Ba₂Pb intermetallic (space group Pnma); r2SCAN meta-GGA; G 11 GPa; E 28 GPa
rock-salt ScS (space group Fm-3m); r2SCAN, harmonic; minimum optical phonon frequency at q = 0 (r2SCAN, imaginary given as negative) 315 cm⁻¹; largest vibrational wavenumber at the Brillouin-zone centre (r2SCAN, LO shift omitted) 315 cm⁻¹; ω_min at cell-doubling q-points (r2SCAN, negative if imaginary) 64 cm⁻¹; largest imaginary phonon frequency (r2SCAN, given as negative, 0 if none) 0 cm⁻¹; max. phonon freq. (r2SCAN) 332 cm⁻¹; average phonon frequency ⟨ω⟩ calculated with r2SCAN 222 cm⁻¹
CuMg₂IrO₆ (copper magnesium iridium oxide) (space group P2₁/c); r2SCAN+U; formation energy per atom -1.68 eV per atom
B19 CdAu(001) surface; r2SCAN meta-GGA; WF 4.64 eV